First-principles data

We ran r2SCAN+U on Pr2Mo2O7 (space group I41/a) and found that its theoretical density is 6.57 g/cc and its E_compound − E_competing phases is -13 meV/atom.
When LaAsSe (space group No. 62) is calculated with GGA-PBE, the formation energy is -1.52 eV atom⁻¹.
When LuSBr (space group No. 59) is calculated with rev-vdW-DF2, the net magnetic moment μ is 0.00 Bohr magnetons per atom.
When Mn₃Fe₂O₈ (space group No. 12) is calculated with r2SCAN+U, the theoretical density is 4.47 g/cc and the E_compound − E_competing phases is 39 meV/atom.